Computed values

| formula | symmetry | system | functional | remark | result |
|---|---|---|---|---|---|
| a-HfSiO₄ | - | reaction Si-O + NH3 → Si-NH2 + H-O of one molecule with one Si-O bond, at the bond with the lowest transition state found | rev-vdW-DF2 on r2SCAN+rVV10 geometries | barely checked against measurements; a learned potential made the glass; probably about 0.2 eV too low, to judge by coupled cluster on molecules; the search is unsure in glasses with a metal; the attacked bond doesn't fully break; includes the molecule's move from another atom, where it may react more easily | E_act with respect to the molecule's most favorable state next to the bond 1.62 eV |
| adsorbed Al(Me-amd)Cl₂ on the aluminum-terminated (101̄1) face of Ni₂Al₃ | - | Me-amd: N,N'-dimethylacetamidinate | RPBE//rev-vdW-DF2 | the same calculation in rev-vdW-DF2 missed its lab check | Ead (negative = bound) -0.77 eV; formation energy relative to Al(s), CH₄(g), NH₃(g), HCl(g) and H₂(g) 1.24 eV |
| amorphous In-Zn-O with In:Zn = 1:2 | - | Zn atom (bonded to 4 O at 1.96 to 2.05 Å), defect-free, quenched sample 3 | r2SCAN with semicore states | such values missed their lab check; a learned potential made the glass | C_Q(⁶⁷Zn) 12.3 MHz |
| the reaction H2O2* + Cl* → OOH* + HCl* on Mo(110) precovered with 8.9 Cl per nm² | - | 1.12 nm² cell | harmonic transition-state theory on RPBE//rev-vdW-DF2 | an adsorbed state may be short-lived; only a state on top of the layer, and a chemisorbed one may have been missed; the saddle has no imaginary mode on a rigid slab; the layer rearranges into a higher form than its reference, and a lower one may exist; may be too fast, as any rise to the separated fragments isn't counted; a reactant or product has no intact minimum | log10 k_fwd (s⁻¹ per site, unit coverages) at 200 °C 1.0; log10 k_fwd (s⁻¹ per site, unit coverages) at 300 °C 2.6; log10 k_fwd (s⁻¹ per site, unit coverages) at 400 °C 3.8 |
| clean m-HfO₂(1̄11) | - | F atom (bonded to Si; F-Si 1.63 Å) of intact adsorbed SiF4, coverage 0.76 per nm² | HSE06 ΔSCF on r2SCAN+rVV10 geometries | not checked against measurements; at best metastable, as a reacted form is lower | EB(F 1s) − EB(F 1s, F bonded to Si in SiF₄ gas) -3.90 eV |
| alpha-alumina | No. 167 | complex of Ga substituting for Al and Ca substituting for Al, charge 0, spin 1/2, about C1 symmetry, nucleus: Ga with 5 O at 1.84 to 2.10 Å, part of the defect, 2.3 Å from the atom with the most spin | DD-PBE0 on HSE06 geometries | - | CQ(⁶⁹Ga) 23.3 MHz; spin density integrated over the atom's Voronoi cell -0.009 electrons |
| unsaturated bond on a Si atom bonded to three other Si atoms, close to the interface of Al₂O₃ on Si(001) | - | 0.9 Å into the Si from interface 1, the upper (001) face of Si against Al2O3, total charge 0, reaction: Si-H + NH3 → Si-NH2 + H2 | RPBE + transition-state theory with a kT/h prefactor | one path at one site in one model; an end point may not be fully relaxed; more than one step, with one saddle converged; not checked against measurements | log10(k_rev/s⁻¹) with zero-point energy correction at 125 °C -5.5; log10(k_rev/s⁻¹) with zero-point energy correction at 400 °C 2.3 |
| IGZO | - | O primary knock-on atom (PKA), layered, Ga/Zn-ordered structure, axes b < a < c, bonded to 1 Ga and 3 In, 182-atom cell at 0 K, kicked along [-1 0.76 0.51], 20° from pointing at a bonded neighbour, on a line that passes 0.8 Å from the In atom 2.1 Å ahead, one trajectory after a recoil of 29.7 eV | r2SCAN molecular dynamics | may be off, as a trajectory didn't conserve energy well | distance of the primary knock-on atom (PKA) from its initial position at 27.4 fs 2.22 Å; distance of the primary knock-on atom (PKA) from its initial position at 42.07 fs 3.27 Å; distance of the primary knock-on atom (PKA) from its initial position at 61.7 fs 3.96 Å; distance of the primary knock-on atom (PKA) from its initial position at 93.06 fs 4.32 Å; distance of the primary knock-on atom (PKA) from its initial position at 141.47 fs 4.49 Å; distance of the primary knock-on atom (PKA) from its initial position at 207.82 fs 3.50 Å |
| V_O near the GeO₂/Ge(111) interface | - | 3.6 Å into the amorphous GeO2 from interface 1, at a site bonded to 2 Ge | HSE06 | one site in one model; one charge is only metastable; this method missed its lab check | 0/-1 trap level above the germanium valence band edge 1.59 eV; separation of the Ge conduction-band bottom from the 0/-1 charge-state transition level, E_CBM − ε -0.93 eV; trap energy ET − EV for the 0/-1 transition, with respect to the a-GeO₂ valence band 4.99 eV; EC − Et (0/-1, a-GeO₂) 0.19 eV; 0/-2 trap level above the germanium valence band edge 1.39 eV; separation of the Ge conduction-band bottom from the 0/-2 charge-state transition level, E_CBM − ε -0.73 eV |
| AlGa₇As₈ | No. 216 | Sb substituting for Ga, an ordered alloy, on the 4a site with 4 As neighbours at a mean 2.46 Å | DD-RSH-CAM | - | nearest-neighbour Sb–As distance, charge state +2 2.59 Å; distance of the Sb atom from the lattice site, charge +2 0.03 Å; nearest-neighbour Sb–As distance, charge state +1 2.63 Å; distance of the Sb atom from the lattice site, charge +1 0.12 Å; nearest-neighbour Sb–As distance, charge state 0 2.67 Å; distance of the Sb atom from the lattice site, charge 0 0.50 Å |
| β-Ga2O3 | C2/m | Sr on Ga's site, on the Ga site with 6 O neighbours at a mean 2.00 Å, net spin 2 μB at charge +1 and 1 μB at charge 0, in a metastable form at charge 0 | DD-r2SCAN | the same atoms are lower as another defect; the host also self-traps holes; such barriers missed their lab check, and real ones can be far lower | Eb (Marcus), hole capture, q = 0 0.00 eV |
| GaN(0001) with 75 % F coverage relative to top-layer Ga | - | etch step *GaF2 + HF(g) → *GaF2-F + H (on 1 N) (HF splitting its H-F bond), 1.05 nm² cell | r2SCAN+rVV10 | not checked against measurements; the polar slab has an unscreened field | initial-state adsorption energy E_ads (negative values indicate binding) -1.29 eV |